a-InGaZnO4 cooled at a rate of 3 × 10¹² K/s, In atom (bonded to 5 O at 2.06 to 2.51 Å), defect-free, quenched sample 3
functional: HSE06 on r2SCAN geometries
remark: such values missed their lab check, which had only other elements; a learned potential made the glass
¹¹⁵In quadrupolar coupling constant C_Q: 183 MHz